With LAK, we obtain for ScRuCuSn (F-43m) (on the lattice of ScCoCuSn) a DOS within ~0.2 eV of E_F of 0.620 states/eV per atom and an average band velocity magnitude at E_F of 4.615 10⁵ m/s.
With MS-PBEl, we obtain for rhombohedral Ti2Ag5 (R-3m) a calculated energy gap of 0.00 eV.
Calculations on monoclinic ordered Sr0.75Ca0.25HgO2 (Pm) with vdW-DF2 yield a hole eff. mass (directional harmonic avg.) of 0.682 m_e.
Calculations on orthorhombic TiWO5 (Amm2) with DFT-PBEsol yield a DOS within ~0.2 eV of E_F of 0.109 states/eV per atom.
With mTASK, we obtain for hexagonal PuGa2 (P6/mmm) ((11-20) biaxial strain, ε_∥ = +2.25%, ε_⊥ = 0) a calculated energy gap of 0.00 eV.
Calculations on tetragonal Ni3Au4 (I4/mmm) (ferromagnetic order) with DFT-PBEsol yield a DOS within ~0.4 eV of E_F of 1.152 states/eV per atom, a spin polarisation near the Fermi level of -27.37 % and a max. atomic spin moment m_s of 0.486 Bohr magnetons.
With AM05, we obtain for tetragonal TiWN (P4/nmm) (remark: doubtful: it includes the strain energy of another functional's geometry) a formation energy per atom of -1.20 eV per atom.
With DFT-r2SCAN, we obtain for hexagonal PtCo4In (P-6m2) a net spin moment of 1.21 μ_B/atom.